Simulation summary

With PW6B95-D3(BJ)//ωB97X-D3(BJ), we obtain for an intermediate of the gas-phase oxidative addition Mo(CH2CHCH2)Cp(CO) + H2 → MoH2(CH2CHCH2)Cp(CO) (on the singlet surface, new bonds made with the old ones still present) (remark: not checked against measurements) an enthalpy at 298 K relative to the separated reactants of -76.7 kJ/mol.
Calculations on the CoSi film grown by thermal ALD from sequential CoH(PF₃)₄ and Si₂H₆ exposures, in that order, on Co/Si-terminated CoSi(100) (doses: 10 Pa for 2 s then 100 Pa for 10 s, with 5 s purges) with a mean-field microkinetic model on r2SCAN+rVV10//rev-vdW-DF2 (worse than guessing on published processes) (remark: this model missed its lab check; growth from the precursor alone may be false; the slab's lower magnetic state isn't used; no growth of CoSi, with solid SiP favoured; that may be false, as this functional puts deposition too far uphill) yield a net Co growth per cycle (400 °C) of 0.00 atoms/nm² and a net Si growth per cycle (400 °C) of 0.00 atoms/nm².
With r2SCAN+rVV10, we obtain for the reaction Si-O + NH3 → Si-NH2 + H-O of one molecule with one Si-O bond in P-doped silica glass (PSG, atomic P/Si = 1/8, Si₃₂P₄O₇₄ supercell) (for one representative 1.62 Å Si–O bond, attacked Si coordinated by 4 O, leaving O by 2 Si, Si–O–Si angle 131°) (remark: this method missed its lab check on reaction energies; the glass is a bond-switching model) a free energy of reaction (each gas at 1 bar, 25 °C) of 1.49 eV, a free energy of reaction (each gas at 1 bar, 400 °C) of 2.12 eV and a free energy of reaction (each gas at 1 bar, 900 °C) of 2.93 eV.
With ωB97M-V//ωB97X-D3(BJ), we obtain for the gas-phase activation of HCl by Rh(Me-amd)(CO) to give the oxidative addition product RhH(Me-amd)Cl(CO) (Me-amd: N,N'-dimethylacetamidinate) (remark: this method missed its lab check on transition metals' reaction enthalpies) a reaction enthalpy at 298 K of -134.0 kJ/mol, a Gibbs energy of reaction at 100 °C and 1 bar of -79.2 kJ/mol, a Gibbs energy of reaction at 200 °C and 1 bar of -64.2 kJ/mol, a Gibbs energy of reaction at 300 °C and 1 bar of -49.3 kJ/mol and a Gibbs energy of reaction at 400 °C and 1 bar of -34.5 kJ/mol.
With HSE06, we obtain for an Ir dopant on a Si site (Ir_Si) in low quartz (SiO₂) (charge -3, spin 1, about C1 symmetry, nucleus: Si with 3 O at 1.66 to 1.68 Å and 1 Ir at 2.23 Å, 2.23 Å from the atom with the most spin) (remark: the ground state is unsure) a net spin on the atom (in its Voronoi cell) of -0.009 electrons, a net s spin on the atom (in its PAW sphere) of -0.005 electrons, a net p spin on the atom (in its PAW sphere) of -0.007 electrons and a net d spin on the atom (in its PAW sphere) of -0.001 electrons.
With r2SCAN, we obtain for an O atom (neighbours Ga at 1.84 Å (which has 3 O), In at 2.09 Å (5 O), In at 2.15 Å (6 O); 3.53 Å from the defect) at an O vacancy holding one H (charge 0; as H on metal; the missing O was bonded to 1 In and 2 Ga; nearest metals Ga at 1.9 Å, In at 1.9 Å, Ga at 2.1 Å, Ga at 3.1 Å and Ga at 3.6 Å) in amorphous indium gallium zinc oxide with an atomic ratio of In:Ga:Zn = 2:3:1 (remark: a learned potential made the glass; this form is never the stable one in HSE06) a net s spin on the atom (in its PAW sphere) of 0.004 electrons and a net p spin on the atom (in its PAW sphere) of 0.057 electrons.
Calculations on a free-standing (011) slab of polar orthorhombic (Pca21) HfO₂ with 8 cation layers (polar axis along c, under +1.5% biaxial strain, clean surfaces) with r2SCAN+rVV10 (remark: not checked against measurements; it may have no barrier to the lower form; only metastable) yield a mean bond length in cation layer 1 (counted from the polarization's positive face) of 2.073 Å, a mean bond length in cation layer 2 (counted from the polarization's positive face) of 2.143 Å, a mean bond length in cation layer 3 (counted from the polarization's positive face) of 2.106 Å, a mean bond length in cation layer 4 (counted from the polarization's positive face) of 2.106 Å, a mean bond length in cation layer 5 (counted from the polarization's positive face) of 2.119 Å and a mean bond length in cation layer 6 (counted from the polarization's positive face) of 2.129 Å.
Calculations on gaseous AsF2Cl (name: chlorodifluoroarsine) with ωB97M-V without VV10//ωB97X-D3(BJ) yield a dipole moment of 2.32 D.
With a collision-limit estimate on CCSD(T)//PBE0-D3(BJ), we obtain for the gas-phase reaction SiHEt3 → SiEt3 + H (remark: not checked against measurements) a log10 of an upper bound on the high-pressure rate constant in s⁻¹ (200 °C) of -26.6, a log10 of an upper bound on the high-pressure rate constant in s⁻¹ (300 °C) of -19.0 and a log10 of an upper bound on the high-pressure rate constant in s⁻¹ (400 °C) of -13.6.
With r2SCAN, we obtain for B on Si's site in TiSi [Pnma] (remark: not checked against measurements) a formation energy relative to that of B's most stable site (extreme Ti-rich limit, where a native defect costs no energy) of 0.00 eV, a formation energy relative to that of B's most stable site (extreme Si-rich limit, where a native defect costs no energy) of 0.93 eV and a formation energy relative to that of B's most stable site (chemical potentials midway between their two extremes) of 0.00 eV.
With r2SCAN-D4//ωB97X-D3(BJ), we obtain for the gas-phase dissociative electron attachment e⁻ + Ge(NHMe)(NEtMe) → Ge(NEtMe) + NHMe⁻ (remark: not checked against measurements) a thermochemical threshold energy at 0 K of 2.83 eV.
Calculations on slip by 1/2[1-10] on (111) in TiAl [P4/mmm] (under 2% tensile biaxial strain in the plane) with PBEsol on r2SCAN geometries (remark: not checked against measurements; the true top may lie between two points) yield a unstable stacking fault energy (also relaxed sideways) of 486 mJ/m².
With r2SCAN, we obtain for Ru at the Σ5 (310)[001] symmetric tilt grain boundary in bcc Mo (one solute atom per 0.78 nm²) (remark: only its sign was checked against measurements) a Rice-Wang change in the work of separation per solute atom (negative if embrittling) (solute at its most stable site on either fracture surface) of -0.24 eV and a change in the work of separation per area (solute at its most stable site on either fracture surface) of -0.05 J/m².
Calculations on V_O with added H near the a-Al₂O₃/a-InGaZn₄O₇ interface (2.2 Å into the a-InGaZn₄O₇ from interface 1) with r2SCAN (remark: one site in one model; a lower structure may be missing; the passivant doesn't stay bonded at the defect; includes a wider rearrangement of the stack; its depth differs with its charge; not checked against measurements) yield a binding energy (positive if bound) relative to interstitial H 6.9 Å into the amorphous InGaZn4O7 (Fermi level at the VBM of amorphous InGaZn4O7) of -0.66 eV and a binding energy (positive if bound) relative to interstitial H 6.9 Å into the amorphous InGaZn4O7 (Fermi level at mid-gap of amorphous InGaZn4O7) of -0.66 eV.
Calculations on the reaction AlH2(Me-amd)* → AlH2* + Me-amd* on Al-terminated RuAl(100) (Me-amd: N,N'-dimethylacetamidinate) with harmonic transition-state theory on rev-vdW-DF2 (remark: this method missed its lab check on barriers; the saddle is mainly another motion than the bond's breaking) yield a log10 of the forward rate constant in s⁻¹ (200 °C) of 7.2, a log10 of the forward rate constant in s⁻¹ (300 °C) of 8.1, a log10 of the forward rate constant in s⁻¹ (400 °C) of 8.8, a log10 of the backward rate constant in s⁻¹ (300 °C, per site at unit coverages) of 7.8 and a log10 of the reaction probability per collision from the gas (300 °C) of 0.0.
Calculations on an In atom (with a share of the trapped electrons; neighbours O at 2.07, 2.22 and 2.26 Å; nearest metal In at 2.81 Å; 4.02 Å from the defect) at an O vacancy holding one H (charge -1; as H on metal; the missing O was bonded to 2 Ga and 1 Zn; nearest metals Ga at 1.8 Å, Zn at 2.0 Å, Ga at 2.8 Å, Zn at 3.1 Å and Zn at 3.6 Å) in underdense amorphous InGaZnO₄ of density 5.24 g/cm³ with r2SCAN (remark: not checked against measurements; a learned potential made the glass; it may ionize in a larger cell; metals trap two of the electrons, and in HSE06 such forms are almost never as stable as charge +1; without the cell's charged background, about 0.2 eV higher per unit of positive charge; with the core hole its sign may differ) yield an initial-state In 1s binding-energy shift (relative to its element's mean in the defect-free film) of 0.14 eV and an initial-state In 1s binding-energy shift (relative to the same atom without the defect) of -0.21 eV.